Q: What does r2SCAN give for vacancy-assisted zinc migration in CuAl2 (I4/mcm) (occupying the Al lattice site, associated with a missing Al atom) (remark: not checked against measurements)?
A: The vacancy–solute binding energy, positive for attraction is 0.16 eV.